Simulation summary

## SrAuAs (P-6m2), Au_{As}^{0}, periodic cell with 24 atoms
rMS-RPBEl results
density of states N(E) averaged over approximately EF ± 0.4 eV: 0.270 states/eV per atom

## Cs2ZrCl4Br2(100) surface (C2/m), 12.8 Å thick film
HSEsol results
theoretical minimum direct band gap: 4.526 eV

## Y3ZrO (Pm-3m), Y_{i}^{0}, vs. pure elements, 40 atoms/cell
OFR2 results
remark: doubtful: it includes the strain energy of another functional's geometry
E_form: 3.56 eV

## Hf2NbS3Te3 (P3m1), v_{Te}^{0} (site 3 of 3), periodic cell with 36 atoms
rVV10 results
density of states N(E) averaged over approximately EF ± 0.4 eV: 0.525 states/eV per atom

## InGa4P3As2 (I-4m2), Se_{As}, 1 of 6 replaced
r²SCAN+rVV10 results
energy of substitution: 0.60 eV

## AuCu6Sn5 (P-6m2)
BEEF-vdW results
density of states N(E) averaged over approximately EF ± 0.4 eV: 0.371 states/eV per atom

## AgSO4(100) surface (I-4), 5.9 Å thick film
HSE06 results
remark: doubtful: it includes the strain energy of another functional's geometry
specific surface energy: 0.14 J/m^2

## Sr3Au4Al2 (C2/m), Pt substituting for Au (3-fold site), 1 in 12
r²SCAN+D3(BJ)+SOC results
remark: doubtful: it includes the strain energy of another functional's geometry
energy of substitution: -0.51 eV

## H4NI (P4/nmm), sheet, 1 layer
HSE06+D3 results
theoretical minimum direct band gap: 5.537 eV
hole effective mass (harmonic mean over directions): 5.552 m0

## SrPtAgGa2 (P4/nmm)
PET-OMat-S (machine-learned potential) results
bulk modulus: 72 GPa

## Sc3Co2Si4 (C2/m)
LDA results
remark: doubtful: it includes the strain energy of another functional's geometry
enthalpy of formation: -0.91 eV per atom

## LaHBr2 (P63/mmc), two-dimensional crystal, 1-layer slab
LDA results
theoretical E_gap: 3.72 eV

## KMnF4(010) surface (P21/c), 3.8 Å thick film
PBEsol results
specific surface energy: 0.27 J/m^2

## Si5Ge3Sn2 (Cm), neutral Si-on-Sn antisite (next to 2 Ge and 2 Si), 30-atom cell, from the pure elements
PBEsol results
E_form: -0.13 eV

## CoSBr (C2/m), two-dimensional crystal, 1-layer slab
r2SCAN results
E_vac − E_CBM: 4.81 eV

## Mg2ZrIr3 (Cmmm)
LDA results
remark: doubtful: it includes the strain energy of another functional's geometry
enthalpy of formation: -0.63 eV per atom

## Zr10Mo10B2C13 (P1), pair in the middle configuration
PBEsol results
remark: doubtful: the cells may differ in a second way, such as a distortion that only some of them made, so their differences needn't come from the stated change
energy of the pair relative to the two isolated defects: 0.289 eV

## Ta3Mo3CN3 (P4mm)
HSE06 results
density of states N(E) averaged over approximately EF ± 0.4 eV: 0.302 states/eV per atom

## ZrVTe4 (P2/m), two-dimensional crystal, 1-layer slab
TM results
remark: doubtful
density of states N(E) averaged over approximately EF ± 0.2 eV: 0.442 states/eV per atom
spin polarization near EF: 55.51 %

## CdHg3Se4 (P-43m)
AM05 results
remark: doubtful: it includes the strain energy of another functional's geometry
enthalpy of formation: -0.32 eV per atom

## LaTi2Rh2(100) surface (I4/mmm), 4.3 Å thick film
r2SCAN results
average nearest-neighbor distance: 2.462 Å
geometric slab thickness excluding atomic radii: 2.134 Å
minimum atomic pair distance r_min: 2.310 Å

## NbRu3 (I4/mmm)
r2SCAN results
V/N: 14.6 Å^3/atom

## Pd4Au5 (I4/mmm)
HSE06 results
remark: doubtful: it includes the strain energy of another functional's geometry
enthalpy of formation: -0.13 eV per atom

## CsZnAs(11-20) surface (P-6m2), 10.6 Å thick film
HSE06 results
E_vac − E_CBM: 1.97 eV

## Ta2Nb2N5 (Cm)
PET-MAD-S 1.6 (machine-learned potential) results
bulk modulus: 263 GPa

## Sc3GeTe2(010) surface (C2/c), 18.1 Å thick film
HSE06 results
theoretical E_gap: 0.00 eV

## Al2PAs (C2/m), v_{Al}^{0} (next to 2 Al, 2 As and 4 P), periodic cell with 32 atoms
OFR2 results
remark: doubtful
density of states N(E) averaged over approximately EF ± 0.4 eV: 0.341 states/eV per atom

## SrIr2Si2 (I4/mmm), (100) surface, 4.1 Å film
BLYP results
density of states N(E) averaged over approximately EF ± 0.2 eV: 0.610 states/eV per atom

## Ag5Cu2(100) surface (C2/m), 14.2 Å thick film
LDA results
electron work function: 4.51 eV

## Pt4CuGa(100) surface (C2/m), 22.0 Å thick film
r2SCAN results
theoretical E_gap: 0.00 eV

## La3PdPtGe4 (Cm)
r2SCAN results
V/N: 23.3 Å^3/atom

## Nb2Si (I4/mcm)
LDA results
density of states N(E) averaged over approximately EF ± 0.2 eV: 0.702 states/eV per atom